Within HSE06, an interstitial hydrogen atom in ordered In0.875Ga0.125P (F-43m) (remark: further charges may be stable) is found to have an ε(+1/-1) − E_v of 1.31 eV and an E_c − ε(+1/-1) of 0.09 eV.